Computed values

Sc3In3GaN7 (R3m), +0.5% biaxial strain in the (0001) plane by LDA → computed E$_g$ 0.48 eV
MgZnCd$_2$STe$_3$ (Pm, monoclinic) by PBEsol → ΔH$_f$ -0.55 eV atom⁻¹
KIF$_2$ (P6$_3$/mmc, hexagonal) by LDA → lowest q = 0 optical phonon frequency ν$_{opt}$ (minus sign if imaginary) -41.24 cm^-1
Mg3HgO4 (Pmmm) by PBEsol → ΔH$_f$ -2.06 eV atom⁻¹
ZnTe (F-43m, cubic), ε_[111] = +1.5%, uniaxial by HSE06 → computed smallest direct gap 2.159 eV [experimental value: unstrained ZnTe (zincblende, F-43m): band gap 2.3 eV]
Ba$_3$Hf$_2$PbO$_9$ (P-3m1, trigonal) by r2SCAN+rVV10 (remark: doubtful) → effective mass of electrons 0.65 mₑ
Y$_2$ZrN$_3$ (P-3m1, trigonal), under an applied pressure of 4 GPa by PBEsol → lowest q = 0 optical phonon frequency ν$_{opt}$ (minus sign if imaginary) 140.2 cm^-1
RbNaH$_2$ (Amm2, orthorhombic) by optB88-vdW (remark: doubtful: the cell isn't fully relaxed) → ΔH$_{mix}$ relative to NaH (P63/mmc) and RbH (P63/mmc) 35.13 meV/atom
Cu$_4$Fe$_2$SiGeS$_8$ (Pm, monoclinic) by PBEsol+SOC → maximum atom-resolved spin moment 3.203 μ_B, maximum absolute site-resolved orbital moment m$_{orb}$ 0.108 μ_B
NaCuC2 (P4/mmm), +1% uniaxial strain along [100], other dimensions held by r2SCAN → elastic strain energy 0.239 meV/atom, uniaxial stress (tension positive) 0.446 GPa
Cu$_3$Pd (R-3m, rhombohedral) by r2SCAN (remark: without LO-TO splitting) → ω$_{max}$(Γ) 260 cm^-1
TiNiCo5 (P4/mmm), on the lattice of TiNiPt5 by r2SCAN (remark: doubtful; without LO-TO splitting) → ω$_{max}$(Γ) 248 cm^-1